formula	symmetry	method	cell volume per atom [Å3/atom]
HfPd	Cmcm	PET-OMat-S (machine-learned potential)	19
Hf2N2S	P-3m1	DFT (r2SCAN)	14